Calculated properties

crystal  system  functional  remark  result
shorted capacitor of tetragonal (P42/nmc) HfO2 (100) between O-ended IrO2(100) electrodes  8 cation planes thick, clamped to the polar phase's lattice, pseudocubic indices, fourfold axis in the plane along the polar phase's long axis, rutile IrO2 strained to fit the film, abrupt single-domain model  spin-polarized r2SCAN+rVV10 on geometries relaxed without spin  not checked against measurements; the electrode is strained by up to 5.1%; the film didn't stay uniform, so its phase and any polarization are only the starting ones; an electrode reconstructed; the reference film became distorted at an interface  energy relative to the same capacitor with a polar film -2 meV per formula unit
amorphous ternary oxide containing gallium and zinc in a mole ratio of 1 to 2  O atom (bonded to 1 Ga and 3 Zn; 2.95 Å from the defect) at an O vacancy (charge 0; the missing O was bonded to 1 Ga and 2 Zn; nearest metals Ga at 1.5 Å, Zn at 1.5 Å, Zn at 1.9 Å, Ga at 3.0 Å and Zn at 3.3 Å)  r2SCAN  such values missed their lab check; a learned potential made the glass  quadrupole coupling C_Q of ¹⁷O -1.31 MHz; field-gradient asymmetry η 0.31
amorphous Zr2Al2O7  reaction Zr-O + NH3 → Zr-NH2 + H-O of one molecule with one Zr-O bond, at one 2.02 Å bond picked as typical, with the attacked Zr bonded to 7 O, and the leaving O to 1 Al and 2 Zr at angles of 106° and 121° to the bond, in the product  r2SCAN+rVV10  a learned potential made the glass; other bonds change too; the attacked bond doesn't fully break  Bader charge of the attacked Zr 2.66 e; Bader charge of the leaving O -1.42 e; Bader charge of the molecule's N -1.47 e; Bader charge of the transferred H 0.64 e
gas-phase formation of W(OH)₃Cl₂ and HCl from W(OH)₂Cl₃ and H₂O by protonolysis  -  transition-state theory with Eckart tunneling on PBE0-D3(BJ)//ωB97X-D3(BJ)  the same calculation in ωB97M-V missed its lab check on rates; strong spin-orbit coupling is left out  log10 of the rate constant in cm³ molecule⁻¹ s⁻¹ (100 °C, high-pressure limit) -15.1; log10 of the rate constant in cm³ molecule⁻¹ s⁻¹ (200 °C, high-pressure limit) -14.9; log10 of the rate constant in cm³ molecule⁻¹ s⁻¹ (300 °C, high-pressure limit) -14.7; log10 of the rate constant in cm³ molecule⁻¹ s⁻¹ (400 °C, high-pressure limit) -14.5